At the G0W0@r2SCAN level, Y3O3(OH)Se (R-3m) (start: r²SCAN, carriers: holes) shows a single-shot GW effective mass of holes in the lightest direction of 0.44 m₀, an assured hole density-of-states effective mass (G0W0) of 1.00 m₀, a G0W0 Fermi surface complexity factor for holes of 1.9 and an assured p-type complexity factor calculated with G0W0 of 1.9.